{"formula": "dried amorphous SiO2, with strained, exposed Si and 1.4 free OH per nm²", "case": "reaction O-H* + WF6 → O-WF5* + HF (first ligand exchange), A_cell = 1.45 nm²", "xc": "rev-vdW-DF2//r²SCAN+rVV10", "remark": "not checked against measurements; may bind too strongly, as part of the slab is held; one patch of a glass that a learned potential made", "pre-reaction adsorption energy (negative = energetically favorable) [eV]": -0.38}
{"formula": "(001)-oriented GaAs with a clean c(4×4)α surface", "case": "reaction AsH2C(CH3)3(g) → AsHC(CH3)3* + H* (dissociative adsorption; AsHC(CH3)3 goes to the Ga atom and H to the As atom) at the two atoms of one dimer (bare Ga and bare As), central dimer of the block, 1.28 nm² surface cell", "xc": "RPBE//r²SCAN+rVV10", "remark": "not checked against measurements", "ΔE_ads before reaction (negative if bound) [eV]": -0.16, "ΔE_rxn from the separated reactants to the product [eV]": 0.09}
{"formula": "β-Si3N4(0001) with 6.0 NH2 and 6.0 NH per nm²", "case": "etch step (*N)2(*NH)Si(CH3) + HF(g) → (*N)2(*NH)SiF + CH4(g) (HF replacing CH3), 1.50 nm² cell", "xc": "HSE06-D3(BJ)//r²SCAN+rVV10", "remark": "not checked against measurements", "energy of adsorption before reaction (negative = favourable) [eV]": -0.72, "ΣE(isolated products) − ΣE(isolated reactants) [eV]": -1.67, "ΔE_rxn from isolated reactants to adsorbed products (before desorption) [eV]": -1.83, "desorption energy E_des of the volatile product [eV]": 0.16}
{"formula": "hydroxylated α-Al2O3 (0001) with a bridging OH density of 15.3 nm⁻²", "case": "reaction O-H* + PCl3 → O-PCl2* + HCl (first ligand exchange), A_cell = 1.37 nm²", "xc": "r²SCAN+rVV10", "remark": "not checked against measurements", "pre-reaction adsorption energy (negative = energetically favorable) [eV]": -0.59, "final-state energy with the by-product desorbed, referenced to the isolated reactants [eV]": -0.48, "E_rxn at the preferred site among those considered (non-interacting reactants to non-interacting products) [eV]": -0.61, "E(adsorbed products before desorption) − E(separated reactants) [eV]": -1.12, "E_des of the gas-phase product [eV]": 0.64}
{"formula": "Si(100)(2×1) with two F atoms per dimer (one on each Si)", "case": "etch step F2(g) → F (on a further Si) + F (on the site's neighbour Si and the site's own Si), with the surface's Si-Si (the named bond) parted (the first reaction of F2 near the Si-Si back bond of (*Si)2(*SiF)SiF; biaxially strained by -2%), A_cell = 1.14 nm²", "xc": "HSE06-D3(BJ)//r²SCAN+rVV10", "remark": "not checked against measurements; its electronic state is in doubt", "energy of adsorption before reaction (negative = favourable) [eV]": 0.00}
{"formula": "2×2 Al-adatom reconstruction of clean AlN(0001)", "case": "reaction B(C2H5)3(g) → B(C2H5)2* + C2H5* (dissociative adsorption; B(C2H5)2 goes to the Al adatom and C2H5 to the Al rest atom) at an adatom and the nearest rest atom (bare Al and bare Al), A_cell = 1.00 nm²", "xc": "r²SCAN+rVV10", "remark": "not checked against measurements", "pre-reaction adsorption energy (negative = energetically favorable) [eV]": -1.40, "ΔE_rxn (separated reactants → product) [eV]": -1.13}
{"formula": "hydroxylated bixbyite In2O3(111), OH_br density = 3.4 nm⁻² (br = bridging)", "case": "reaction O-H* + GaMe3 → O-GaMe2* + CH4 (first ligand exchange), in-plane supercell area 1.78 nm²", "xc": "ωB97M-V//r²SCAN+rVV10", "remark": "not checked against measurements", "ΔE_ads before reaction (negative if bound) [eV]": -1.54, "energy change on going from the separated reactants to the separated products [eV]": -1.43, "energy change from the separated reactants to the separated products, at the energetically preferred site found [eV]": -2.05, "energy of reaction from isolated reactants to adsorbed products, before any product desorbs [eV]": -1.66, "desorption energy of the gas-phase product [eV]": 0.23}
{"formula": "Si(001)-(2×1):H", "case": "reaction GeH3(g) + H* → GeH4(g) (abstraction by a radical) at a surface Ge atom next to Si, A_cell = 2.36 nm²", "xc": "r²SCAN+rVV10", "remark": "not checked against measurements", "pre-reaction adsorption energy (negative = energetically favorable) [eV]": -0.21, "final-state energy with the by-product desorbed, referenced to the isolated reactants [eV]": -0.53, "E(adsorbed products before desorption) − E(separated reactants) [eV]": -0.69, "E_des of the gas-phase product [eV]": 0.15}
{"formula": "zinc-blende ZnS(110) surface at a H2S coverage of one per top Zn, with one third of the H2S present as SH + H", "case": "reaction S-H* + TiCl4 → S-TiCl3* + HCl (first ligand exchange), in-plane supercell area 1.22 nm²", "xc": "ωB97M-V//r²SCAN+rVV10", "remark": "not checked against measurements; the reference surface relaxed to a lower form", "ΔE_ads before reaction (negative if bound) [eV]": -0.70, "energy change on going from the separated reactants to the separated products [eV]": 0.00, "energy change from the separated reactants to the separated products, at the energetically preferred site found [eV]": -0.20, "energy of reaction from isolated reactants to adsorbed products, before any product desorbs [eV]": -0.33, "desorption energy of the gas-phase product [eV]": 0.33}
{"formula": "bare GaN(10-10)", "case": "reaction H2 → H* + H* (dissociative adsorption), 0.99 nm² cell", "xc": "r²SCAN+rVV10", "remark": "not checked against measurements", "ΔE_ads before reaction (negative if bound) [eV]": -0.18, "ΔE_rxn from the separated reactants to the product [eV]": -1.45, "energy of the product at the best site found, relative to the separated reactants [eV]": -1.93}
{"formula": "Ge(110), with one H on each top Ge atom", "case": "etch step (*Ge)(*GeH)2Ge• + C2F6(g) → (*Ge)(*GeH)2GeF + CF3(CF2)(g) (the dangling bond taking F from C2F6), 1.36 nm² cell", "xc": "HSE06-D3(BJ)//r²SCAN+rVV10", "remark": "not checked against measurements", "energy of adsorption before reaction (negative = favourable) [eV]": -0.17, "ΣE(isolated products) − ΣE(isolated reactants) [eV]": 0.52, "ΔE_rxn from isolated reactants to adsorbed products (before desorption) [eV]": 0.31, "desorption energy E_des of the volatile product [eV]": 0.21}
{"formula": "clean (11-20) surface of InN", "case": "reaction H2O(g) → OH* + H* (dissociative adsorption; OH goes to the In atom and H to the N atom) at two bonded surface atoms (bare In and bare N), in-plane supercell area 1.40 nm²", "xc": "RPBE//r²SCAN+rVV10", "remark": "not checked against measurements", "ΔE_ads before reaction (negative if bound) [eV]": -0.82, "ΔE_rxn from the separated reactants to the product [eV]": -1.07}